First-principles data

DFT-r2SCAN gives an O atom (bonded to 2 In, 1 Ga and 1 Zn at 1.84 to 2.34 Å) in amorphous InGaZnO4 (cooled at 3 K/ps) (defect-free, quenched sample 4) (remark: such values missed their lab check; a learned potential made the glass; the sign means little, as η is near 1) a ¹⁷O quadrupolar coupling constant C_Q of -2.27 MHz and a η (EFG) of 0.93.